crystal	symmetry	case	method	remark	result
α-cristobalite SiO2(101) with 4.9 single silanols per nm²	-	O atom (in C7H9O3Ru; bonded to 2 O) of the adsorbed product of the step O-Ru(EtCp)* + O3 → O-Ru(EtCpO3)* (earlier: Ru(EtCp)(dmpd) binds at O-H and loses dmpd as Hdmpd; dmpd = 2,4-dimethylpentadienyl), coverage 0.61 per nm²	HSE06 ΔSCF on r2SCAN+rVV10 geometries	not checked against measurements; the product may have lower forms; less sure, as electrons probably drifted into a level that the hole pulls down	core-level O 1s binding-energy shift (relative to O bonded to 2 O in gaseous O3) -7.09 eV
bare Co(0001) slab	-	C atom (bonded to 3 H and C) of intact adsorbed EtCOOH, at a coverage of 1.19/nm²	r2SCAN on r2SCAN+rVV10 geometries	-	Bader charge of C (ground state) 0.03 e
monoclinic HfO2(001) hydroxylated to 7.6 bridged OH groups/nm²	-	N atom (in C8H26N4Zr; bonded to H, 2 C and Zr; donating an H bond to O; one of 2 alike) of reacted Zr(NMe2)4 (turned into C8H26N4Zr (with H2 from the slab, on O)), at a coverage of 0.95/nm²	r2SCAN ΔSCF on r2SCAN+rVV10 geometries	not checked against measurements; other products may be lower	core-level N 1s binding-energy shift (relative to N bonded to 2 C and Zr in gaseous Zr(NMe2)4) 1.69 eV; initial-state part of the N 1s shift (relative to N bonded to 2 C and Zr in gaseous Zr(NMe2)4) 2.13 eV; final-state (screening) part of the N 1s shift (relative to N bonded to 2 C and Zr in gaseous Zr(NMe2)4) -0.44 eV
c-elemental silicon	-	Ga(Si)–Se(Si), q = 0, S = 1/2, approximately C_3v symmetry	PBEsol on HSE06 geometries	probably depends on the cell's size	net spin on all the Ga atoms 0.03 electrons; net spin on all the Se atoms 0.04 electrons; net spin on all the Si atoms 0.94 electrons
aluminium (Al)	Fm-3m, cubic	substitutional Fe on the Al site at the 1/2⟨110⟩ 60° dislocation, 1/2⟨110⟩(111) slip system, dislocation line along ⟨110⟩, one defect every 8.5 Å along the dislocation	PBEsol	-	distance from Fe to its nearest atom (at the core) 2.56 Å; Löwdin charge of Fe (at the core) 0.44 e; distance of its best site from the core's centre 2.9 Å; excess Voronoi volume of its best site in the clean core -2.3 %
TiSi2(001) (Strukturbericht C54, clean surface)	-	surface Ti atom (bonded to 8 Si, and to P of the adsorbate; level with the adsorbate-free surface's top heavy atom) beside reacted PCl3 (split into P (on Si and Ti) and 3 × Cl (on Ti)), at a coverage of 0.64/nm²	RPBE ΔSCF on r2SCAN+rVV10 geometries	its lab check passed, but had no case like this; the thin slab distorts; the surface is metastable, as it has a lower form; other products may be lower	core-level Ti 2p3/2 binding-energy shift (relative to the substrate's own line) 0.44 eV
gaseous InMe	-	name: methylindium	binary-encounter-Bethe (BEB) theory on G0W0 levels//ωB97X-D3(BJ)	not checked against measurements	electron energy at the peak of the ionization cross section 66 eV
excess Ag atom in non-crystalline AlN	-	total charge +1, sample mean over the set of cells	r2SCAN	not checked against measurements; a learned potential made the glass; a lower path may be missing	barrier to migrate 10 Å from its lowest site 2.84 eV